Computed values

r2SCAN+D3(BJ) gives SnSiO₄ in P-6m2 (on the lattice of GeSiO4) a computed E_gap of 4.82 eV. DFT (PBEsol) gives NaLiTaNbO6 in C2 (+1% biaxial strain in the (100) plane) a computed E_gap of 3.82 eV.